Calculated properties

Within DFT (r2SCAN), Tl₂PuO₄ (Pbam) is found to have a shear modulus μ of 15 GPa and a Young modulus of 40 GPa.
CsY₃In₂Se₆ (P1̄) was studied in r2SCAN+rVV10, where its shear modulus μ equals 16 GPa and its Young modulus equals 40 GPa.
Within DFT (r2SCAN), Ti₂BO (I4₁/amd) is found to have a shear modulus μ of 160 GPa and a Young modulus of 387 GPa.
SiB₃₁P₃₂ (P4̄3m) was studied in r2SCAN+rVV10, where its shear modulus μ equals 140 GPa and its Young modulus equals 330 GPa.